First-principles data

According to r2SCAN+rVV10, a (101)-oriented chalcopyrite CuGaTe₂ surface (top layer Te, then Ga, from the bulk band edges) has an ionization energy of 4.8 eV.
At the r2SCAN+rVV10 level, the (10-10) surface of Ge3TeSe2 (P3m1) (ending in half a plane of GeSe over GeTe, from the bulk band edges) shows an ionization energy of 4.8 eV.
At the HSE06 level, a (001)-oriented Na₂H₄Te₂O₇ surface (P1̄) (top layer NaO, then O, from the bulk band edges) shows an ionization energy of 6.5 eV.
According to HSE06, the (001) surface of Ba2YMoO6 (P-1) (ending in YMoO4 over O, from the bulk band edges) has an ionization energy of 4.1 eV.
According to HSE06, the (01-12) surface of Ag3MnSc3S8 (R-3m) (ending in AgMnScS3 (out of AgMnScS4) over S, from the bulk band edges) has an ionization energy of 5.8 eV.
According to HSE06, the (001) surface of NaSrBO3 (P21/c) (ending in Na over O, from the bulk band edges) has an ionization energy of 5.1 eV.
At the r²SCAN level, a (102̄)-oriented AgZnPO₄ surface (P2₁/c) (top layer O, then ZnO, from the bulk band edges) shows an ionization energy of 6.7 eV.
According to r2SCAN+U, the (001) surface of ZrVO4 (I41/a) (ending in 2 O over ZrV, from the bulk band edges) has an ionization energy of 5.6 eV.
According to HSE06, a (011̄)-oriented C₇H₇NO₅U surface (P1̄) (top layer H (out of CH), then H, C, half a plane of C, H, C, O, C (out of CH) and HN, from the bulk band edges) has an ionization energy of 6.8 eV.
According to HSE06, a (100)-oriented SnP₂O₇ surface (P1̄) (top layer 2 O, then O, from the bulk band edges) has an ionization energy of 10.2 eV.
At the r2SCAN+rVV10 level, the (10-11) surface of Te (R-3) (ending in Te over Te, Te, Te and Te, from the bulk band edges) shows an ionization energy of 4.9 eV. Experimentally, Te (P3121) has an ionisation energy of 4.9 eV (photoemission threshold).
At the r²SCAN level, a (101̄0)-oriented K₄P₂O₇ surface (P6₃/mmc) (top layer 2 K (out of K₂P₂O), then 2 O, P₂O (out of K₂P₂O) and 4 O, from the bulk band edges) shows an ionization energy of 5.0 eV.
At the HSE06 level, a (101̄0)-oriented Na₃InCl₆ surface (P3̄1c) (top layer half a plane of Na, then 2 Cl, from the bulk band edges) shows an ionization energy of 8.0 eV.
At the r2SCAN+rVV10 level, a (001)-oriented BaMg₂Se₃ surface (Immm) (top layer Mg, then Se, from the bulk band edges) shows an ionization energy of 5.1 eV.
According to r2SCAN+rVV10, a (001)-oriented C₂H₄O₆P₂Sn₂ surface (P2₁/c) (top layer Sn, then O, HO, H, P, C, O and Sn, from the bulk band edges) has an ionization energy of 4.8 eV.
According to r²SCAN, a (010)-oriented alpha-BaCr₂O₇ surface (top layer 2 O, then 4 O, 2 O and 2 Cr, from the bulk band edges) has an ionization energy of 8.9 eV.
According to HSE06, the (100) facet of Na₃Fe(CO₃)(PO₄) (P2₁/m) (top layer O, then O and NaFeO₂, from the bulk band edges) has an ionization energy of 5.2 eV.
According to HSE06, a (101)-oriented MnGa₂Se₄ surface (P4̄2m) (top layer half a plane of GaSe₂, then Se, from the bulk band edges) has an ionization energy of 6.1 eV.
At the r²SCAN level, the (010) surface of MgBe2Se3 (Cc) (ending in MgBeSe over Se, from the bulk band edges) shows an ionization energy of 6.0 eV.
At the r2SCAN+U level, the (0001) surface of Ag2MnTeO6 (R3) (ending in Ag over 3 O and Mn, from the bulk band edges) shows an ionization energy of 5.2 eV.
At the r²SCAN level, the (11-20) surface of CuCrS2 (R3m) (ending in CuCrS2 over CuCrS2, from the bulk band edges) shows an ionization energy of 5.4 eV.
According to r²SCAN, a (001)-oriented Cd₂Ge₂AsP₃ surface (C2) (top layer half a plane of As, then Cd, from the bulk band edges) has an ionization energy of 4.7 eV.
At the r²SCAN level, a (0001)-oriented Zr₂N₂S surface (P3̄m1) (top layer half a plane of S, then Zr, from the bulk band edges) shows an ionization energy of 6.3 eV.
According to HSE06, the (10-110) surface of Ba4CaS5 (R-3m) (ending in Ba4CaS5 over Ba4CaS5, from the bulk band edges) has an ionization energy of 5.0 eV.
At the HSE06 level, a (101̄0)-oriented In₂TeO₆ surface (P321) (top layer 2 O, then O, from the bulk band edges) shows an ionization energy of 9.3 eV.
At the HSE06 level, the (110) surface of CrGeSbO6 (P42nm) (ending in 3 O over Cr2Ge2Sb2O6, from the bulk band edges) shows an ionization energy of 8.8 eV.
According to HSE06, a (011̄8)-oriented MgCdTe₂ surface (R3m) (top layer MgCdTe₂, then MgCdTe₂, from the bulk band edges) has an ionization energy of 6.0 eV.
At the HSE06 level, a (011̄2)-oriented Cu₂NiMn₃O₈ surface (R3̄m) (top layer half a plane of Cu, then Mn₂O₄, from the bulk band edges) shows an ionization energy of 5.4 eV.
At the r2SCAN+U level, a (001)-oriented K₂NaFeO₃ surface (Cmme) (top layer half a plane of Na, then K, from the bulk band edges) shows an ionization energy of 2.6 eV.
According to HSE06, the (01-15) surface of Zn2FeAl3O8 (R-3m) (ending in half a plane of Al over 2 O, from the bulk band edges) has an ionization energy of 7.4 eV.
According to HSE06, the (21-31) surface of Y3ZrO6 (R-3) (ending in O over 2 O, from the bulk band edges) has an ionization energy of 2.9 eV.
According to HSE06, the (10-10) surface of BaCa(CO3)2 (P321) (ending in O over O and Ca, from the bulk band edges) has an ionization energy of 7.5 eV.